First-principles data

AgHg2InSeS3 [Cm]; SCAN (remark: doubtful: it includes the strain energy of another functional's geometry); ΔH_mix relative to AgHg2InS4 (I-42m) and AgHg2InSe4 (I-42m): 1.759 meV/atom
AgHg2InS2Se2 [Fmm2]; SCAN (remark: doubtful: it includes the strain energy of another functional's geometry); ΔH_mix relative to AgHg2InS4 (I-42m) and AgHg2InSe4 (I-42m): 4.193 meV/atom